Compound, Symmetry, Case, Functional, Remark, Result
Nb2Ru3Co, R-3m, -, r2SCAN, -, density of states within about 0.2 eV of the Fermi level 1.181 states/eV per atom
tetragonal NpSbTe, P4/nmm, -, PBEsol+SOC, -, "density of states within about 0.2 eV of the Fermi level 2.095 states/eV per atom; largest spin moment on one atom 3.340 μB; largest orbital moment on one atom, in size 3.440 μB"
hexagonal LiCaGe, P6_3/mmc, on the lattice of CaZnGe, PBEsol, -, density of states within about 0.2 eV of the Fermi level 0.902 states/eV per atom
rhombohedral HgRh3La2, R-3m, -, LDA, -, density of states within about 0.2 eV of the Fermi level 0.702 states/eV per atom
hexagonal TiWS2Se2, P-6m2, -1.2% biaxial strain in the (0001) plane, rev-vdW-DF2, "doubtful: the average over energy may be far from the value at the Fermi level itself, and can even change the other way", density of states within about 0.2 eV of the Fermi level 0.403 states/eV per atom
tetragonal CoTa4Nb5, P4/mmm, -, r2SCAN, -, density of states within about 0.2 eV of the Fermi level 1.155 states/eV per atom
tetragonal Ag3Ti2, I4/mmm, at 5 GPa, HSE06, -, density of states within about 0.2 eV of the Fermi level 0.428 states/eV per atom; spin polarisation near the Fermi level -3.49 %; largest spin moment on one atom 0.966 μB
cubic W2Ti, Fd-3m, -, vdW-DF-C09, -, density of states within about 0.2 eV of the Fermi level 0.442 states/eV per atom
PtIrNi, P3m1, -, vdW-DF-C09, -, density of states within about 0.2 eV of the Fermi level 1.789 states/eV per atom; spin polarisation near the Fermi level -7.07 %; largest spin moment on one atom 0.552 μB
cubic PbTi3, Pm-3m, -, r2SCAN+rVV10, -, density of states within about 0.2 eV of the Fermi level 1.331 states/eV per atom; mean Fermi velocity 1.888 10⁵ m/s
monoclinic Cr2Y2B3, C2/m, on the lattice of Y2Cr2C3, r2SCAN, -, density of states within about 0.2 eV of the Fermi level 0.672 states/eV per atom
cubic HfCu, Pm-3m, -, r2SCAN, -, density of states within about 0.2 eV of the Fermi level 1.526 states/eV per atom; mean Fermi velocity 2.503 10⁵ m/s; largest spin moment on one atom 0.000 μB
hexagonal Pt6CaB2, P6/mmm, at 3 GPa, r2SCAN, -, density of states within about 0.2 eV of the Fermi level 0.282 states/eV per atom
hexagonal SnHf2, P6_3/mmc, -, mTASK, -, density of states within about 0.2 eV of the Fermi level 0.340 states/eV per atom
hexagonal barium ruthenate (BaRuO3), P6_3mc, +1.5% biaxial strain in the (10-10) plane, SOGGA, -, density of states within about 0.2 eV of the Fermi level 0.674 states/eV per atom
hexagonal ordered Ta0.5Nb0.5C, P-6m2, at 10 GPa, LDA, -, density of states within about 0.2 eV of the Fermi level 0.393 states/eV per atom; mean Fermi velocity 4.569 10⁵ m/s
orthorhombic AgAu2Ni3Sb2, Amm2, -, r2SCAN, -, density of states within about 0.2 eV of the Fermi level 0.483 states/eV per atom
B2 AgSc, Pm-3m, "+1% biaxial strain in the (001) plane, other dimensions held", PBEsol, -, "density of states within about 0.2 eV of the Fermi level 0.865 states/eV per atom; mean Fermi velocity 4.311 10⁵ m/s; energy relative to the unstrained cell 2.083 meV/atom; mean in-plane stress, positive in tension 1.803 GPa"
tetragonal HgAg2SiO4, I-4, -, r2SCAN, -, density of states within about 0.2 eV of the Fermi level 0.051 states/eV per atom
orthorhombic ordered LaCuAl0.5Ga2.5, Amm2, -, PBEsol, -, density of states within about 0.2 eV of the Fermi level 0.342 states/eV per atom
hexagonal Ga2RuZr6, P-62m, -, PBEsol, -, density of states within about 0.2 eV of the Fermi level 0.990 states/eV per atom; shear modulus (Hill average) 50.85 GPa; Young's modulus (Hill average) 133.6 GPa; elastic constant C11 187.2 GPa; elastic constant C12 79.69 GPa; elastic constant C13 93.97 GPa
LiSc4Ir2, R-3m, -, optB86b-vdW, -, density of states within about 0.2 eV of the Fermi level 0.901 states/eV per atom
trigonal Au2ScYSi2, P3m1, at 12 GPa, LDA, -, density of states within about 0.2 eV of the Fermi level 0.342 states/eV per atom
CaLaPd2Si4, Amm2, -, HSE06, -, density of states within about 0.2 eV of the Fermi level 0.302 states/eV per atom